First-principles data

A film, in (001) orientation, of intermetallic Co2Pt (about 11 Å thick, with Rh for the outermost Co) was studied in PBEsol+SOC, where its net magnetic moment equals 1.09 μB per atom.

Within DFT (LDA), Ti2VO6 (titanium vanadium oxide) in Pnnm, No. 58 is found to have a net magnetic moment of 0.11 μB per atom.